Simulation summary

According to r²SCAN, bcc Mo(110) with one adsorbed C atom per cell (112 Å² surface cell) has a mean Mo-C bond length between added atoms and the substrate of 2.18 Å.